First-principles data

Compound & Symmetry & Case & Method & Density of electronic states g(E) within roughly 0.2 eV on either side of the Fermi level [states/eV per atom] \\
\hline
ordered Sn$_{0.125}$Si$_{0.875}$ & P3m1 & -1.6% [1$\bar{1}$00] uniaxial strain & vdW-DF3-opt1 & 0.093 \\